Calculations on Ca2TiSnO6 (P4/mmm) (at 4 GPa) with rigid-ion Morse (force field) yield a cell volume per atom of 11.9 Å³/atom.
With GGA-PBE, we obtain for Ge5STe4 (I4/mmm) (at 4 GPa) a cell volume per atom of 24.2 Å³/atom.